orthorhombic lanthanum bismuth telluride La2BiTe (space group Cmme)
functional: vdW-DF3-opt2
DOS near EF (about ±0.4 eV): 0.495 states/eV per atom

orthorhombic ordered SrMgSi0.5Ge0.5 (space group Ima2)
functional: HSE06
remark: doubtful: it includes the strain energy of another functional's geometry
relative energy vs. P4mm ordering: -0.084 meV atom⁻¹

Cs2KRbTe6 (space group Cm)
functional: PET-OMAD-S (machine-learned potential)
volume per atom: 40.3 Å³ per atom

monoclinic In4N3P (space group Cm), (001) plane strained biaxially by +1.6%
functional: r2SCAN
calculated E_gap: 0.00 eV

tetragonal scandium zirconium tantalum oxide ScZrTaO6 (space group P4_2nm)
functional: HSE06
calculated E_gap: 4.59 eV

tetragonal CrPt9Ag2 intermetallic (space group P4/mmm)
functional: MACE-MPA-0 (machine-learned potential)
Hill shear modulus: 67.64 GPa
E_VRH: 182.7 GPa
elastic stiffness constant C11: 264.2 GPa
elastic stiffness constant C12: 173.3 GPa
elastic stiffness constant C13: 172.2 GPa
elastic stiffness constant C33: 267.5 GPa

hexagonal NiRu7 intermetallic (space group P-6m2), (10-10) plane strained biaxially by -1.5%
functional: r2SCAN
DOS near EF (about ±0.2 eV): 1.065 states/eV per atom
E(ε) − E(0): 12.31 meV atom⁻¹
mean biaxial stress (tension positive): -9.853 GPa

Nb4N3 (space group Cmmm)
functional: r2SCAN
volume per atom: 11.9 Å³ per atom

trigonal Zn3Bi2 intermetallic (space group P-3m1)
functional: LDA
calculated E_gap: 0.00 eV

trigonal Ac2SeTeF2 (space group P-3m1)
functional: HSE06
cell length a: 4.403 Å
cell length c: 8.813 Å
mass per unit volume: 7.842 g/cm^3
mean NN distance: 2.815 Å

cubic Laves phase HfW2, same cell size and shape as TaW2
functional: r2SCAN
bulk modulus B0: 282 GPa

trigonal Ni2Cu intermetallic (space group P-3m1), (0001) plane strained biaxially by -0.75%
functional: PBEsol
volume per atom: 10.5 Å³ per atom

monoclinic RuMo3 intermetallic (space group P2_1/m)
functional: PET-OMat-S (machine-learned potential)
volume per atom: 15.5 Å³ per atom

wurtzite-stannite copper cadmium germanium sulfide, under uniaxial strain of +0.8% in the [001] direction
functional: r2SCAN
mh* (harmonic average over directions): 0.478 mₑ
E(ε) − E(0): 0.439 meV atom⁻¹
longitudinal stress in uniaxial tension (+) or compression (−): 0.955 GPa

monoclinic C6H12 (space group P2_1/c), 1 GPa
functional: r2SCAN+D3(BJ)
remark: doubtful: the result may have an error that comes from the set-up or the analysis
electron effective mass m*: 1.34 mₑ

MgV2O5 (space group Cmcm), at 3 GPa
functional: r2SCAN
max. atomic spin moment ms: 1.020 μB

V2CrS4Se2 (space group P3m1), +2.25% biaxial strain in the (0001) plane, other dimensions held
functional: HSE06
remark: doubtful: the cells may be in different spin or electronic states, so their differences needn't come from the stated change
magnetic moment per atom: 0.22 μB per atom

monoclinic In2ZnSiO4 (space group C2/m)
functional: LDA
DOS near EF (about ±0.2 eV): 0.036 states/eV per atom

rhombohedral GaBPAs (space group R3m)
functional: r2SCAN
calculated E_gap: 0.27 eV

CuAuLi8 (space group I41/a), +1% biaxial strain in the (001) plane, other dimensions held
functional: HSE12s
DOS near EF (about ±0.4 eV): 0.339 states/eV per atom

orthorhombic niobium tungsten molybdenum telluride NbWMo2Te8 (space group Pmm2)
functional: rev-vdW-DF2
volume per atom: 25.6 Å³ per atom

rhombohedral ordered Cd0.375Zn0.625Se0.5Te0.5 (space group R3m), under uniaxial strain of -2.25% in the [0001] direction
functional: HSE06
calculated E_gap: 1.04 eV

orthorhombic hafnium tin oxide HfSnO4 (space group Cmmm)
functional: HSE06
calculated minimum direct energy gap: 4.171 eV
Hill shear modulus: 107.0 GPa
E_VRH: 276.3 GPa
Poisson's ratio (Voigt–Reuss–Hill average): 0.292
speed of sound (longitudinal, polycrystalline): 6.672 km/s
vt (polycrystal): 3.618 km/s

orthorhombic Co3Pd4Ni intermetallic (space group Pmm2), +1% strain along [010], no Poisson relaxation
functional: r2SCAN
magnetic moment per atom: 1.03 μB per atom